Computed values

According to HSE06@PBE, a (11-20) slab of 2H-zinc selenide (thickness t = 6.0 Å) has a valence band maximum below the vacuum level of 6.58 eV. As measured, ZnSe (phase not stated) has an ionisation energy of 6.82 eV (photothreshold).